DFT results

Calculations on the band of the O-H stretch of hydrogen-bonded OH bonded to Si (the higher in wavenumber of 2 such; one mode per cell) at the reacting site after the step Hf-O-H* + ZnEt2 → Hf-O-ZnEt* + C2H6 (earlier: HfCl4 binds at O-H and loses Cl as HCl, then H2O replaces the grafted group's Cl with OH, releasing HCl (three times)) on SiO2(101) (α-cristobalite, 4.9 single silanols/nm²) (A_cell = 1.6 nm²) with rev-vdW-DF2 (remark: not checked against measurements; the product may have lower forms) yield an out-of-plane IR intensity per cell of 160 km/mol.
With PBEsol, we obtain for the band of the rock of NH2 bonded to Si (one mode per cell) at the reacting site after the step N-H* + SiMe3(NMe2) → N-SiMe3* + HNMe2 on (10-10)-oriented β-Si3N4 with 4.5 NH2 and 4.5 NH surface species per nm² (A_cell = 1.3 nm²) (remark: not checked against measurements; the product may have lower forms; rough, from few k-points) a per-cell infrared absorption intensity summed over x and y in the surface plane of 220 km/mol.
Calculations on the band of the scissor of SiH2 bonded to N and O (one mode per cell) at the reacting site before the step O-SiH2(NHtBu)* + H2O → O-SiH2(OH)* + tBuNH2 (earlier: SiH2(NHtBu)2 binds at O-H and loses NHtBu as tBuNH2) on amorphous InGaZnO4 with 6.9 OH per nm² (1.2 nm² cell) with r²SCAN+rVV10 (remark: not checked against measurements; one small patch, and a learned potential made the glass) yield an out-of-plane IR intensity per cell of 0.1 km/mol.
With PBEsol, we obtain for the band of the Mo-C stretch of CH3 bonded to Mo and Si (mixed with the skeletal bend at Si bonded to three C and three Mo; one mode per cell) at the reacting site after the step SiHMe3 → SiMe3* + H* on bare Mo(110) (1.1 nm² cell) (remark: not checked against measurements; the product may have lower forms) an out-of-plane IR intensity per cell of 4.3 km/mol.
Calculations on the band of the scissor of CH2 bonded to three Ru (one mode per cell) at the reacting site after the step Me* → CH2* + H* (earlier: Me is adsorbed alone) on pristine Ru(0001) slab (A_cell = 1.0 nm²) with PBEsol (remark: not checked against measurements; the product may have lower forms) yield an out-of-plane IR intensity per cell of 5.3 km/mol.
With PBEsol, we obtain for the band of the antisymmetric C-H stretch of CH3 bonded to N (the highest in wavenumber of 3 such; 2 modes per cell) at the reacting site after the step SiMe2(NMe2)2 → SiMe2(NMe2)* + NMe2* on bare monoclinic HfO2(-111) (1.3 nm² cell) (remark: not checked against measurements; the product may have lower forms; rough, from few k-points) a per-cell infrared absorption intensity summed over x and y in the surface plane of 21 km/mol.
With r²SCAN+rVV10, we obtain for the band of the bend of SiH bonded to three Si (4 modes per cell) at the reacting site before the step Si-H* + SiMe3Cl → Si-SiMe3* + HCl on H-terminated Si(100)-(2×1) (one H per dimer atom) (A_cell = 1.2 nm²) (remark: not checked against measurements) an out-of-plane IR intensity per cell of 0.5 km/mol.
With rev-vdW-DF2, we obtain for the band of the Si-O stretch of OH bonded to Si (the higher in wavenumber of 2 such; one mode per cell) at the reacting site after the step O-H* + Hf(NMe2)4 → O-Hf(NMe2)3* + HNMe2 on 4H-SiC(0001) passivated with one OH group per surface silicon (A_cell = 1.0 nm²) (remark: not checked against measurements; an idealized termination; the product may have lower forms) an out-of-plane IR intensity per cell of 9.2 km/mol.